Computed values

r2SCAN meta-GGA predicts that tetragonal IrPd (I41/amd) has a density of 17.21 g cm⁻³, a mean distance to the closest neighbouring atom of 2.729 Å, an a-axis lattice constant of 3.867 Å, a c of 7.705 Å and an average nearest-neighbor distance at the 12-coordinate Pd site of 2.731 Å.
r2SCAN+rVV10 gives SiN2 (Pa-3) (+1.2% uniaxial strain along [001]) a theoretical direct band gap of 6.362 eV.
r2SCAN+D3(BJ) predicts that rhombohedral CuGeO3 (R3c) (remark: doubtful: it includes the strain energy of another functional's geometry) has an E_form of -1.25 eV atom⁻¹.
MS0 gives tetragonal zircon BiVO4 a theoretical direct band gap of 2.814 eV.
r2SCAN meta-GGA gives hexagonal Zr3O (P6322) (at 15 GPa) a volume change of -8.609 %.
PBEsol+DMFT gives RbMnBiCl6 (P312) a largest paramagnetic-state d-shell local moment at long times of 4.858 μB and a largest instantaneous d-shell magnetic moment of 4.872 μB.
HSE06 hybrid DFT gives orthorhombic NbPdSi (Pnma) (+2% biaxial strain in the (001) plane, other dimensions held) a DOS within ~0.4 eV of EF of 0.425 states/eV per atom, a strain energy per atom of 16.56 meV/atom and an average in-plane stress (σxx + σyy)/2 (tensile > 0) of 8.514 GPa.
DFT-LDA predicts that trigonal Mo4SeTe7 (P3m1) has a theoretical VBM–CBM gap of 0.39 eV.
HSE06 hybrid DFT predicts that hexagonal VCuO2 (P63/mmc) (on the lattice of ScCuO2) has a largest atomic spin magnetic moment of 1.891 μB.
DFT (PBEsol) predicts that tetragonal perovskite BaTiO3 (remark: doubtful) has a harmonic mean of the directional hole effective masses of 1.157 m_0.
MACE-MPA-0 (machine-learned potential) predicts that Sr2HfPtO6 (C2/m) (at 10 GPa) has a volume of 12.6 A^3/atom.
HSE03 gives rhombohedral Nb2GaAl3 (R-3m) a shear modulus (VRH average) of 92.95 GPa, a Hill Young's modulus EH of 231.2 GPa, a C11 of 268.8 GPa, a C12 of 88.96 GPa, a C13 of 85.02 GPa and a C33 of 298.0 GPa.
mBEEF gives tetragonal Y2Ir4InGe3 (P-4m2) a theoretical VBM–CBM gap of 0.00 eV.
r2SCAN+SOC predicts that 1T-NbTe2 (P-3m1) has a DOS within ~0.2 eV of EF of 0.648 states/eV per atom.
HSE06+D3(BJ) gives orthorhombic BaP2O4H4 (Ccce) (+1% uniaxial strain along [001], other dimensions held) an electron band mass of 0.71 m_0.
HSE06 hybrid DFT gives tetragonal Ni2AgPb (P4/mmm) a DOS within ~0.4 eV of EF of 0.392 states/eV per atom.
DFT (PBEsol) predicts that tetragonal Sr2Ca2Bi2Se (I4/mmm) (at 4 GPa) has a theoretical VBM–CBM gap of 0.49 eV.
PET-OMat-S (machine-learned potential) gives monoclinic Na2Cu2CrTe4 (C2/m) a lowest optical phonon frequency at Γ (imaginary shown as negative) of 54.87 cm^-1.
EAM (force field) gives rhombohedral TiW2Mo4Al (R3m) (+1% uniaxial strain along [0001]) a volume of 16.3 A^3/atom.
r2SCAN meta-GGA gives orthorhombic Ti5VSn2O2 (Amm2) a volume of 14.7 A^3/atom.
WC predicts that monoclinic CdBH5 (C2/c) (-1% biaxial strain in the (001) plane) has a theoretical direct band gap of 2.258 eV.
DFT (PBEsol) gives monoclinic Zr4N3 (C2/m) a K0 of 213 GPa.
DFT (PBEsol) gives elpasolite Cs2AgBiBr6 (at 3 GPa) a lowest optical phonon frequency at Γ (imaginary shown as negative) of -28.56 cm^-1, an average ε∞ of 5.944, a long-wavelength refractive index n∞ averaged over polarisation directions of 2.438 and a birefringence Δn (ne − no) of 0.000.
r2SCAN meta-GGA gives monoclinic Li2CuBiS4 (Pc) a theoretical VBM–CBM gap of 0.24 eV.
DFT (PBEsol) predicts that orthorhombic MgZnSeTe (Pmm2) has a shear modulus (VRH average) of 17.81 GPa, a Hill Young's modulus EH of 47.57 GPa, an isotropic Poisson ratio (VRH) of 0.336, a polycrystalline longitudinal sound velocity of 3.998 km s⁻¹ and a polycrystalline transverse sound velocity of 1.988 km s⁻¹.
r2SCAN meta-GGA predicts that hexagonal Pt2GeSi2 (P63/mmc) has a volume of 16.4 A^3/atom.
PET-OMAD-S (machine-learned potential) gives monoclinic YScTl2Te4 (P2/m) a volume of 31.5 A^3/atom.
DFT (PBEsol) gives Cs2KSbF6 (Fm-3m) an E_onset (α = 10 μm⁻¹) of 4.166 eV, a reflectance R at λ = 589 nm of 7.042 %, an index of refraction n for 589 nm light of 1.722, an imaginary refractive index (589 nm) of 0.000, an index of refraction n for 193 nm light of 1.730 and an imaginary refractive index (193 nm) of 0.007.
HSE06 hybrid DFT gives monoclinic MoTa2W5 (Pm) a DOS within ~0.2 eV of EF of 0.262 states/eV per atom.
HSE06 hybrid DFT gives tetragonal MnRh5Cu2 (I4/mmm) a DOS within ~0.2 eV of EF of 0.653 states/eV per atom, a degree of spin polarisation around EF of 26.76 % and a largest atomic spin magnetic moment of 4.079 μB.
r2SCAN meta-GGA gives tetragonal Ti2VAu (P42/mmc) an E_form of -0.29 eV atom⁻¹.
r2SCAN meta-GGA gives Cu3In4Sn (P4mm) an a-axis lattice constant of 3.178 Å, a c of 15.59 Å, a density of 8.110 g cm⁻³ and a mean distance to the closest neighbouring atom of 2.854 Å.